Computed values

Formula, Space group, Case, Theory, Remark, Result
gas-phase metathesis SiH(CH3)2(N(CH3)2) + AlH3 → SiH2(CH3)(N(CH3)2) + AlH2(CH3), -, -, ωB97X-D3(BJ), -, distance between the Si and C atoms of the reacting bond in the first reactant 1.87 Å; Mayer bond order of the first reactant's reacting silicon–carbon bond 1.12; first reactant's Hirshfeld charge on silicon 0.39 e; length of the reacting Al–H bond in the second reactant 1.59 Å; BO_Mayer(Al–H) of the reacting bond in reactant 2 0.95; Hirshfeld charge at the Al center of the second reactant 0.49 e
reaction Ru(cymene)(chd)* → Ru(cymene)* + chd* on Ru(0001) precovered with 3.8 NH per nm², -, "1.59 nm² cell, chd: 1,3-cyclohexadiene, cymene: p-cymene", harmonic transition-state theory on rev-vdW-DF2, "this method missed its lab check on clean surfaces' barriers; the path may rise further; any barrier to entering the layer is left out; only an estimate, as no saddle converged; may be too fast, as any rise to the separated fragments isn't counted", "base-10 logarithm of the reaction probability per incident gas molecule at 300 °C, if not blocked by the layer -5.8"
GaN (space group P63mc) with 1.39% P occupancy of the N sites (6.1×10²⁰ P atoms per cm³), -, "neutral dopants arranged periodically, fixed undoped r2SCAN cell, without spin-orbit interaction", TASK on r2SCAN geometries, not checked against measurements, number of mobile carriers per dopant in the bands of the host 0.00
third intermediate in the aqueous cleavage of the Si-N bond of SiF3-N(SiH3)2 (a cluster model of silicon nitride) by acid hydrolysis with H3O⁺, -, "2 further explicit waters, etchant at 1 mol/L, associative path; at this point: adduct", B3LYP-D4/C-PCM, -, interatomic distance r(Si-N) for the bond to the departing group 1.968 Å; silicon–oxygen distance in the new bond 1.665 Å; angle subtended at the central atom by the added group and the leaving group 89 deg
cubic scandium oxide, -, "zirconium-zirconium pair (Zr_Sc–Zr_Sc), q = 0, 6-fold coordinated Sc site, host Sc–O bond lengths 2.08–2.16 Å", r2SCAN, -, net Bader charge of one oxygen atom located 1.3 Å from the centre of the defect -1.37 e; net Bader charge of one oxygen atom located 2.5 Å from the centre of the defect -1.39 e; q_Bader(O) averaged over 2 atoms 2.7 Å from the defect center -1.39 e; q_Bader(O) averaged over 3 atoms 2.8 Å from the defect center -1.38 e; net Bader charge of one scandium atom located 2.8 Å from the centre of the defect 2.07 e; net Bader charge of one scandium atom located 3.0 Å from the centre of the defect 1.96 e
gaseous WCl5(NEt2), -, name: pentachloro(diethylamido)tungsten, binary-encounter-Bethe (BEB) theory on G0W0 levels//ωB97X-D3(BJ), not checked against measurements, total EI cross section (10 eV) 0.0166 Å²; total EI cross section (12 eV) 1.17 Å²; total EI cross section (15 eV) 5.45 Å²; total EI cross section (20 eV) 14.2 Å²; total EI cross section (30 eV) 25.9 Å²; total EI cross section (50 eV) 35.0 Å²
3C-silicon carbide, -, "tin on the carbon site, defect charge +2, spin magnetic moment 2 μB", r2SCAN, "rough, as its electronic state depends on the k-points", Sn displacement from the ideal lattice site 0.04 Å
m-zirconia, -, beryllium on the zirconium site, r2SCAN with HSE06 band edges, the host's gap may be too narrow; the carriers probably lie mostly on the host's atoms, E(+2/+1) - E_VBM 1.00 eV
interstitial O near the interface of Al2O3 on Si(001), -, "0.6 Å into the Si from interface 2, the lower (001) face of Si against Al2O3, bonded to 2 Si at charge 0, bonded to 2 Al at charge -2", HISS, one site in one model; one charge is only metastable; not converged with the cell's size; its depth differs with its charge; the same calculation in HSE06 missed its lab check, thermodynamic transition level ε(0/-1) relative to the Si valence band maximum 2.45 eV; thermodynamic transition level ε(0/-2) relative to the Si valence band maximum 1.62 eV
Si(100)-(2×1):Br with one Br per dimer Si atom, -, "one impact of a neutral 25 eV Xe atom, normal incidence, aimed 0.1 Å from the highest Si atom, on a line passing 0.77 Å from an Br 2.1 Å above the top and 0.10 Å from an Si at the top, slab at 0 K", r2SCAN+rVV10 on r2SCAN geometries, "not checked against measurements; one trajectory, not a mean", "total-energy difference, final state (relaxed slab, departed species at rest) minus initial state (undisturbed slab, free projectile) 5.81 eV"
alpha-cristobalite SiO2 (101) surface carrying 4.9 × 10¹⁴ single silanols/cm², -, "band of the Si-O stretch of O bonded to Mo and Si (mixed with the Mo-O stretch of O bonded to Mo and Si; one mode per cell) at the reacting site after the step O-MoCl4* + H2O → O-MoCl3(OH)* + HCl (earlier: MoCl5 binds at O-H and loses Cl as HCl), cell area 1.6 nm²", r2SCAN+rVV10, the product may have lower forms, "average length of the bonds undergoing the stretching vibration 1.665 Å; k∥ (Cartesian, interatomic, along the bond) 14.9 eV/Å²; contribution of the assigned motion to the band 39 %"
TaN, P-62m, Cd migration by the interstitial mechanism, optB86b-vdW on r2SCAN geometries, not checked against measurements; may not be converged with the cell's size, highest saddle-point energy along the Cd diffusion path relative to bulk Cd 13.74 eV
adsorbed SiH2Cl2 → adsorbed SiH2Cl + adsorbed Cl on Co/Si-terminated CoSi(100) bearing 2.6 acac ligands per nm², -, "1.56 nm² cell, acac: acetylacetonate", r2SCAN+rVV10//rev-vdW-DF2, "the same calculation in rev-vdW-DF2 missed its lab check on clean surfaces' barriers; the barrier may be too low, as DFT didn't follow the whole path; the slab's lower magnetic state isn't used", "reverse Ea relative to isolated adsorbed products 1.45 eV; apparent activation barrier, referenced to the gas-phase reactant 0.25 eV"
"aq. H2O2 oxidation of In(OH)2(H2O)-PH2 (In-P bond, InP cluster model)", -, "2 extra explicit H2O, [etchant] = 1 M, multistep oxidation pathway", PBE0-D3(BJ)/SMD//B3LYP-D4, "this method missed its lab check; no saddle was found, so a constrained structure stands in for it; includes the metal's uptake of water; the metal may hold too few waters", Gibbs free energy of TS2 (In–O bond formation) relative to the separated reactants at 25 °C -316.4 kJ mol⁻¹
dinickel silicide, "Pnma, No. 62", niobium on the silicon site, RPBE on r2SCAN geometries, not checked against measurements, "Nb impurity formation energy, referenced to bulk Nb and bulk Si 1.73 eV"
wurtzite ZnO(10-10) face after fluorination to 11.9 F atoms per nm², -, "F atom (bonded to 3 Zn of the surface) of reacted HF (split into F (on Zn) and H (on O)), θ = 0.75 nm⁻²", r2SCAN ΔSCF on r2SCAN+rVV10 geometries, "its lab check passed, but had no case like this; the surface is metastable, as it has a lower form; other products may be lower", "F 1s BE (vs. E_vac of the adsorbate-free surface, one-point calibration to experiment) 691.53 eV"
"CO on PtSi(011) (axes b < a < c), Si termination, precovered with 12.7 Pt per nm²", -, surface cell area 1.58 nm², rev-vdW-DF2, the surface itself rearranges; the layer rearranges into a lower form than its reference; an adsorbed state may be short-lived; the layer has a lower arrangement that the search missed; the layer is metastable, q_Bader(ads) -0.15 e; work function shift upon adsorption 0.13 eV; largest harmonic frequency of the adsorbed species 1851 cm⁻¹
β-Si3N4(0001) with 6.0 NH2/nm² and 6.0 NH/nm², -, "band of the Si-N stretch of NH2 bonded to Si (mixed with the motion of the slab's own bonds; 4 modes per cell) at the reacting site before the step N-H* + HfCl4 → N-HfCl3* + HCl, cell area 1.5 nm²", PBEsol, "not checked against measurements; rough, from few k-points", total in-plane IR intensity per cell (both components added) 400 km/mol
paratellurite (tellurium dioxide), -, silver on the tellurium site, HSE06, -, highest stable charge state 1 e; minimum stable charge q_min -3 e
Ag-for-Ru substitution in amorphous Ru50Ti50, -, avg. over sites, RPBE on r2SCAN geometries, not checked against measurements; a learned potential made the glass, E_f of the substitutional defect relative to bulk Ag and bulk Ru 1.11 eV
Hf in place of one Si atom in the top plane of the Si-terminated hexagonal MoSi2(10-11) surface, -, -, rev-vdW-DF2, this method missed its lab check on pure metals, "substitutional formation energy E_form (Hf supplied by solid hafnium, Si removed to solid silicon) -0.02 eV; segregation energy relative to the equivalent site 4.5 Å below the surface (negative if this site is favored) -1.36 eV"
nitrided SiO2 on 4H-SiC(11-20), -, Si atom (bonded to 1 H at 1.83 Å and 4 C at 1.89 to 1.94 Å; bonded to the added H; 3.8 Å into the 4H-SiC from the interface) at interstitial H (charge -1; 3.7 Å into the 4H-SiC from the interface) in a stack, HSE06 ΔSCF, atoms' shifts narrowly missed their lab check; one small model of the interface; the frozen core made Si's shifts 12% too large in test molecules, XPS binding-energy shift of Si 2p from the same atom's defect-free value -0.60 eV
periodic bulk crystal of MgF2, P42/mnm, etch reaction MgF2(s) + 2 Hdmae(g) → Mg(dmae)2(g) + 2 HF(g) (dmae = 2-dimethylaminoethoxide), rev-vdW-DF2//r2SCAN+rVV10, only r2SCAN+rVV10 has a lab check's verdict, "overall reaction energy, normalized per atom removed 3.80 eV"
TiAlN2, I41/amd, "Ir migration by the vacancy mechanism, an ordered alloy, on N's site, paired with a vacancy of N", RPBE on r2SCAN geometries, the same calculation in r2SCAN missed its lab check; diffusion in real samples may be far faster, "diffusion activation energy at the equilibrium vacancy concentration, N2 reference 5.24 eV"